Calculated properties

In3GaSe4 [P3m1], Hg substituting for Ga, 1 in 4
functional: rev-vdW-DF2
energy of substitution: 1.0 eV

CaIrO4 [P21/c], (010) surface, 5.1 Å film
functional: HSE06
net magnetic moment μ: 0.2 μB per atom

CrCo₃ [I4/mmm], (1 0 0) facet, 3.5 Å film
functional: HSE06
WF: 4.1 eV

AgCu [P4mm], gold dopant on a silver site (AuAg) (site 2 of 5), 1 in 20
functional: SOGGA
energy of substitution: -0.3 eV